Computed values

P/Rh(211) (stepped surface), most favorable site, 1.4 P atoms nm⁻² | rev-vdW-DF2 | perpendicular height of phosphorus measured from the outermost atoms of the clean surface 0.41 Å | d_min(P–Rh) 2.32 Å | P Bader charge 0.05 e